{"formula": "hydroxylated monoclinic ZrO₂(-111) surface (4.5 bridging OH/nm²)", "case": "surface Zr atom (bonded to 6 O, and to Cl of the adsorbate; 1.5 Å below the adsorbate-free surface's top heavy atom; one of 2 alike) beside intact adsorbed TiCl4, surface coverage 0.75 nm⁻²", "xc": "r²SCAN on r²SCAN+rVV10 geometries", "remark": "a bond of the surface opens", "ground-state QTAIM charge of Zr [e]": 2.63, "final-state Bader charge of Zr, including the core-hole charge [e]": 2.67, "peak-to-peak variation of the initial-state zirconium 3d5/2 shift among like atoms [eV]": 0.05}